First-principles data

1. SbInSe3 (R3c, rhombohedral): DFT-PBEsol (remark: doubtful) mean electron mass 0.54 m_e